Compound & Case & Functional & Remark & Lattice heat conductivity for 1 × 10¹⁷ defects per cubic centimetre at room temperature [W/mK] & Phonon heat conductivity for 1 × 10¹⁸ defects per cubic centimetre at room temperature [W/mK] & Phononic thermal conductivity at room temperature with 1 × 10¹⁹ defects per cubic centimetre [W/mK] & κ_latt(300 K) at a defect concentration of 1×10²⁰ cm⁻³ [W/mK] \\
\hline
3C-SiC & lead substitutional on carbon (Pb(C)), uncharged & PBEsol (partly with r²SCAN force constants) + T-matrix and Boltzmann transport & the same calculation in r2SCAN missed its lab check & 479 & 456 & 347 & 141 \\